Zr3RuO (Pnma) by anisotropic Eliashberg theory in r2SCAN -> superconducting temperature by anisotropic Eliashberg theory in r2SCAN, with any correction for spin-orbit coupling 6.2 K
Mg7In5 (Cmmm), spin-orbit: if heavy by anisotropic Eliashberg theory in r2SCAN -> superconducting temperature by anisotropic Eliashberg theory in r2SCAN, with any correction for spin-orbit coupling 0.3 K
Zr3Ru4In (Im-3m), spin-orbit: if heavy by anisotropic Eliashberg theory in r2SCAN -> superconducting temperature by anisotropic Eliashberg theory in r2SCAN, with any correction for spin-orbit coupling 0.0 K
C$_{3}$N$_{4}$Ti$_{8}$ (C2/m, no. 12) by anisotropic Eliashberg theory in r2SCAN -> superconducting temperature by anisotropic Eliashberg theory in r2SCAN, with any correction for spin-orbit coupling 0.0 K
hcp Ru by anisotropic Eliashberg theory in r2SCAN -> superconducting temperature by anisotropic Eliashberg theory in r2SCAN, with any correction for spin-orbit coupling 1.5 K
MgOSc$_{2}$ (R-3m, no. 166) by anisotropic Eliashberg theory in r2SCAN -> superconducting temperature by anisotropic Eliashberg theory in r2SCAN, with any correction for spin-orbit coupling 1.0 K
CuGa$_{3}$Li$_{4}$ (P-4m2, no. 115) by anisotropic Eliashberg theory in r2SCAN -> superconducting temperature by anisotropic Eliashberg theory in r2SCAN, with any correction for spin-orbit coupling 0.0 K
Al$_{6}$LaRh (P4/mmm, no. 123) by anisotropic Eliashberg theory in r2SCAN -> superconducting temperature by anisotropic Eliashberg theory in r2SCAN, with any correction for spin-orbit coupling 0.0 K
Cu$_{2}$Si$_{3}$Sr$_{3}$ (Cmcm, no. 63) by anisotropic Eliashberg theory in r2SCAN -> superconducting temperature by anisotropic Eliashberg theory in r2SCAN, with any correction for spin-orbit coupling 0.4 K
AsSe$_{2}$Y$_{3}$ (Immm, no. 71) by anisotropic Eliashberg theory in r2SCAN -> superconducting temperature by anisotropic Eliashberg theory in r2SCAN, with any correction for spin-orbit coupling 0.2 K
BRu$_{3}$Zr (Pm-3m, no. 221) by anisotropic Eliashberg theory in r2SCAN -> superconducting temperature by anisotropic Eliashberg theory in r2SCAN, with any correction for spin-orbit coupling 0.0 K
LaPdSi$_{2}$Zn (I-4m2, no. 119) by anisotropic Eliashberg theory in r2SCAN -> superconducting temperature by anisotropic Eliashberg theory in r2SCAN, with any correction for spin-orbit coupling 0.0 K